Simulation summary

| Compound | Symmetry | Functional | S-wave velocity of the polycrystalline material [km/s] | Debye temperature derived from elastic moduli [K] |
|---|---|---|---|---|
| FrCsBr2Cl2 | P-1 | PET-MAD-S 1.6 (machine-learned potential) | 1.443 | 137.9 |
| TlCdInI₅Br | P1, no. 1 | MACE-MPA-0 (machine-learned potential) | 0.899 | 85.71 |
| Sc₆Si₂GeSe₃ | C2/m, no. 12 | PET-OMat-S (machine-learned potential) | 3.160 | 380.2 |
| MgScCuAg3 | R3m | PET-OMat-S (machine-learned potential) | 2.093 | 264.9 |